PBEsol run on ordered Mo0.75W0.25O3 in Cm (remark: doubtful) finished: mean electronic relative permittivity = 5.878, long-wavelength refractive index (mean over directions) = 2.425
HLE16 run on MoW2N6 in C222 (remark: doubtful) finished: mean electronic relative permittivity = 14.90, long-wavelength refractive index (mean over directions) = 3.861
LDA run on Li2PbGeS3Se in Cm finished: mean electronic relative permittivity = 8.073, long-wavelength refractive index (mean over directions) = 2.841
r2SCAN run on SrBiF5 in C2/c finished: mean electronic relative permittivity = 2.822, long-wavelength refractive index (mean over directions) = 1.680
PBEsol run on Zn2CdC3N6 in C2/m finished: mean electronic relative permittivity = 4.899, long-wavelength refractive index (mean over directions) = 2.213
AK13 run on ZrSn3S7Se in P3m1 finished: mean electronic relative permittivity = 6.260, long-wavelength refractive index (mean over directions) = 2.502
PBEsol run on LiSr2CuSb2 in P-6m2 (remark: doubtful) finished: mean electronic relative permittivity = 13.88, mean lattice thermal conductivity at 300 K = 2.955 W/(m K), lattice thermal conductivity across the c axis at 300 K = 3.321 W/(m K), lattice thermal conductivity along the c axis at 300 K = 2.221 W/(m K), mean lattice thermal conductivity at 300 K with a single isotope of each element = 2.989 W/(m K), long-wavelength refractive index (mean over directions) = 3.725
PBEsol run on La2SSeH2 in P-3m1 finished: mean electronic relative permittivity = 8.116, long-wavelength refractive index (mean over directions) = 2.849, birefringence (extraordinary less ordinary index) = -0.049
PBEsol run on NaRhTe2 in R-3m (remark: doubtful) finished: mean electronic relative permittivity = 20.78, mean lattice thermal conductivity at 300 K = 2.172 W/(m K), lattice thermal conductivity across the c axis at 300 K = 2.864 W/(m K), lattice thermal conductivity along the c axis at 300 K = 0.787 W/(m K), mean lattice thermal conductivity at 300 K with a single isotope of each element = 2.183 W/(m K), long-wavelength refractive index (mean over directions) = 4.558
PBEsol run on Ag2CdSiS4 in Pmn2_1, +2.4% biaxial strain in the (010) plane, other dimensions held (remark: doubtful) finished: mean electronic relative permittivity = 6.803, long-wavelength refractive index (mean over directions) = 2.608
r2SCAN run on ordered MgGe0.5Si0.5Sb2 in I-4 (remark: doubtful) finished: mean electronic relative permittivity = 12.07, long-wavelength refractive index (mean over directions) = 3.474
r2SCAN+D3(BJ) run on geikielite (magnesium titanate), -3.6% uniaxial strain along [1-100] finished: mean electronic relative permittivity = 4.374, long-wavelength refractive index (mean over directions) = 2.091; vs measured: unstrained MgTiO3 (geikielite (hexagonal), R-3): refractive index 2.19 (mean index)